* CaCs$_2$Te$_2$ (Ibam, #72): HSEsol calculated E$_g$ 2.95 eV
* FeCo4Al (C2/m): DFT (r2SCAN) B$_0$ 180 GPa
* Ca8La8CdCo7Nb8O48 (P1): r2SCAN+U mean atomic volume 12.6 Å^3/atom
* Bi$_{12}$Ir$_4$Sr(310) (Im$\bar{3}$, #204): r2SCAN+rVV10 surface energy σ 0.94 J/m^2
* VMgCuO$_4$ (Cmcm, #63): hybrid DFT (HSE06) calculated E$_g$ 2.67 eV
* Ti$_3$Sc$_5$N$_8$ (R$\bar{3}$m, #166): r2SCAN+rVV10 shear elastic modulus 192 GPa, modulus of elasticity 458 GPa
* Sc$_2$TeI$_2$ (R$\bar{3}$m, #166): r2SCAN+D4 layer exfoliation energy 11.28 meV Å⁻²
* perovskite NaSbO3 (Pnma): DFT (r2SCAN) shear elastic modulus 107 GPa, modulus of elasticity 259 GPa
* Ti$_2$ZrO$_6$(010) (P1, #1): DFT (r2SCAN) ΔE$_{ads}$(CO) at a metal/metalloid cation site -0.54 eV
* CoZrP(101) (Pnma, #62), spin-unpolarized: r2SCAN+rVV10 E$_{vac}$ − E$_F$ 3.43 eV
* Hf$_2$YN$_3$(0001) (P$\bar{3}$m1, #164): DFT (PBEsol) E$_{vac}$ − E$_F$ 3.48 eV
* SrSn3Se4 (Pm): r2SCAN+rVV10 shallow-donor binding energy in the hydrogenic effective-mass approximation 2.4 meV, effective donor Bohr radius a$_D$ 87.4 angstrom, total (electronic + ionic) dielectric constant ε$_0$ for screening of a point charge 34.8